DFT results

When ZnCdSSe (P3m1, trigonal) (-1.6% biaxial strain in the (0001) plane) is calculated with PET-MAD-S 1.6 (machine-learned potential), the energy relative to the unstrained cell is 4.078 meV/atom and the mean in-plane stress, positive in tension is -1.722 GPa.
When chalcopyrite silver aluminium sulfide (+1.2% biaxial strain in the (001) plane) is calculated with r2SCAN, the energy relative to the unstrained cell is 1.139 meV/atom and the mean in-plane stress, positive in tension is 0.723 GPa.
When Cs2PoBrCl5 (I4mm) (+3% isotropic strain within the (100) plane) is calculated with PET-MAD-S 1.6 (machine-learned potential), the energy relative to the unstrained cell is 4.136 meV/atom and the mean in-plane stress, positive in tension is 0.616 GPa.
When RuSr<sub>2</sub>H<sub>6</sub> (Fm-3m, cubic) (+1% biaxial strain in the (001) plane) is calculated with PBEsol, the energy relative to the unstrained cell is 0.873 meV/atom and the mean in-plane stress, positive in tension is 1.169 GPa.
When BeCd<sub>4</sub>Te<sub>5</sub> (R3m, rhombohedral) (+2% uniaxial strain along [0001]) is calculated with MACE-MPA-0 (machine-learned potential), the energy relative to the unstrained cell is 2.489 meV/atom and the uniaxial stress, positive in tension is 1.197 GPa.
When Al<sub>2</sub>CS (P-4m2, tetragonal) (+6.75% shear strain between [001] and [110]) is calculated with MS2, the energy relative to the unstrained cell is 19.30 meV/atom and the shear stress is 6.064 GPa.
When rock-salt BaO (Fm-3m) (+2.4% uniaxial strain along [001]) is calculated with r2SCAN, the energy relative to the unstrained cell is 3.679 meV/atom and the uniaxial stress, positive in tension is 2.213 GPa.
We ran MACE-MPA-0 (machine-learned potential) on LiIBr2 (P6_3/mmc) (uniaxial strain ∥ [1-100]: +2%, transverse dimensions constant) and found that its energy relative to the unstrained cell is 0.923 meV/atom and its uniaxial stress, positive in tension is 0.455 GPa.
We ran Stillinger-Weber (force field) on CdZn3Se4 (P-4m2) (+1.5% biaxial strain in the (110) plane) and found that its energy relative to the unstrained cell is 3.060 meV/atom and its mean in-plane stress, positive in tension is 1.372 GPa.
When MnAl (Pm-3m) (-1% biaxial strain in the (111) plane) is calculated with SCAN+rVV10 (remark: doubtful), the energy relative to the unstrained cell is 2.823 meV/atom.
When SnRhZrLi (F-43m, cubic) (-0.75% biaxial strain in the (001) plane) is calculated with SevenNet-l3i5 (machine-learned potential), the energy relative to the unstrained cell is 0.267 meV/atom and the mean in-plane stress, positive in tension is -0.326 GPa.
We ran LDA on Cd<sub>4</sub>S<sub>3</sub>Te (Cm, monoclinic) (-0.5% uniaxial strain along [100]) and found that its energy relative to the unstrained cell is 0.097 meV/atom and its uniaxial stress, positive in tension is -0.235 GPa.
We ran PBEsol on GeSiC<sub>2</sub> (R3m, rhombohedral) (+0.5% uniaxial strain along [0001]) and found that its energy relative to the unstrained cell is 0.392 meV/atom and its uniaxial stress, positive in tension is 2.252 GPa.
We ran PBEsol on cubic cerium dioxide (+1.6% uniaxial strain along [110]) and found that its energy relative to the unstrained cell is 1.708 meV/atom and its uniaxial stress, positive in tension is 2.794 GPa.
When Al<sub>2</sub>Ga<sub>5</sub>As<sub>4</sub>Sb<sub>3</sub> (R3m, rhombohedral) (-1% biaxial strain in the (10-10) plane) is calculated with r2SCAN+D4, the energy relative to the unstrained cell is 2.167 meV/atom and the mean in-plane stress, positive in tension is -1.406 GPa.
When L12 Pt3Ni (Pm-3m) (+2.25% shear strain between [110] and [001]) is calculated with r2SCAN (remark: doubtful: the cells may be in different spin or electronic states, so their differences needn't come from the stated change), the energy relative to the unstrained cell is -6.255 meV/atom.
When AlSiCN (P3m1) (+1.5% biaxial strain in the (11-20) plane) is calculated with LDA, the energy relative to the unstrained cell is 6.794 meV/atom and the mean in-plane stress, positive in tension is 7.184 GPa.
We ran WC on Li<sub>3</sub>ClI<sub>2</sub> (Imm2, orthorhombic) (+1.5% biaxial strain in the (001) plane, other dimensions held) and found that its energy relative to the unstrained cell is 1.602 meV/atom and its mean in-plane stress, positive in tension is 0.592 GPa.
We ran PBEsol on Zn2STe (P3m1) (+2.4% biaxial strain in the (11-20) plane, other dimensions held) and found that its energy relative to the unstrained cell is 11.37 meV/atom and its mean in-plane stress, positive in tension is 3.070 GPa.
We ran PBEsol on Al<sub>2</sub>GaScN<sub>4</sub> (Pmm2, orthorhombic) (+2% biaxial strain in the (001) plane, other dimensions held) and found that its energy relative to the unstrained cell is 10.85 meV/atom and its mean in-plane stress, positive in tension is 7.208 GPa.
We ran r2SCAN on Ga<sub>12</sub>Ru<sub>3</sub>Fe (Amm2, orthorhombic) (+3.6% biaxial strain in the (001) plane) and found that its energy relative to the unstrained cell is 30.30 meV/atom and its mean in-plane stress, positive in tension is 7.462 GPa.
We ran PET-MAD-S 1.6 (machine-learned potential) on Ga<sub>2</sub>In<sub>2</sub>Ba (I4/mmm, tetragonal) (+3.6% biaxial strain in the (110) plane, other dimensions held) and found that its energy relative to the unstrained cell is 20.22 meV/atom and its mean in-plane stress, positive in tension is 3.153 GPa.
When Ga<sub>2</sub>InN<sub>3</sub> (Imm2, orthorhombic) (+2% biaxial strain in the (100) plane, other dimensions held) is calculated with PBEsol, the energy relative to the unstrained cell is 11.41 meV/atom and the mean in-plane stress, positive in tension is 7.594 GPa.
We ran PET-MAD-S 1.6+D3(BJ) (machine-learned potential) on Al<sub>3</sub>InN<sub>4</sub> (P3m1, trigonal) (+2.4% biaxial strain in the (0001) plane) and found that its energy relative to the unstrained cell is 15.29 meV/atom and its mean in-plane stress, positive in tension is 8.512 GPa.
We ran SevenNet-l3i5+D3(BJ) (machine-learned potential) on SnSTe (I2<sub>1</sub>2<sub>1</sub>2<sub>1</sub>, orthorhombic) (-3% uniaxial strain along [100], other dimensions held) (remark: doubtful: it relaxed to a cell whose proportions differ from the given one's by over 8%) and found that its energy relative to the unstrained cell is 2.808 meV/atom and its uniaxial stress, positive in tension is -0.890 GPa.
We ran PET-MAD-S 1.6 (machine-learned potential) on Zr3CuAu2Ga3Sn3 (P-1) (-3% biaxial strain in the (010) plane, other dimensions held) and found that its energy relative to the unstrained cell is 27.12 meV/atom and its mean in-plane stress, positive in tension is -8.410 GPa.
We ran PBEsol on CuCNS (P6<sub>3</sub>mc, hexagonal) (+1% biaxial strain in the (10-10) plane) and found that its energy relative to the unstrained cell is 1.470 meV/atom and its mean in-plane stress, positive in tension is 1.414 GPa.
When Ni2AuGa (P4/mmm) (-2.4% biaxial strain in the (001) plane) is calculated with PET-OMat-S (machine-learned potential), the energy relative to the unstrained cell is 9.132 meV/atom and the mean in-plane stress, positive in tension is -4.826 GPa.
When Cd<sub>4</sub>Zn<sub>2</sub>SeTe<sub>5</sub> (P3m1, trigonal) (-3% biaxial strain in the (0001) plane) is calculated with Stillinger-Weber (force field), the energy relative to the unstrained cell is 16.18 meV/atom and the mean in-plane stress, positive in tension is -2.751 GPa.
We ran r2SCAN+SOC on Zn4OTe3 (P-43m) (+1.5% biaxial strain in the (001) plane) and found that its energy relative to the unstrained cell is 2.276 meV/atom and its mean in-plane stress, positive in tension is 1.048 GPa.
When Sn<sub>2</sub>Ca (P-3m1, trigonal) (+3% uniaxial strain along [11-20]) is calculated with PBEsol, the energy relative to the unstrained cell is 1.851 meV/atom and the uniaxial stress, positive in tension is 0.533 GPa.
We ran PBEsol on Cu2Al2SeS3 (C2) (+2% uniaxial strain along [010]) and found that its energy relative to the unstrained cell is 1.434 meV/atom and its uniaxial stress, positive in tension is 1.247 GPa.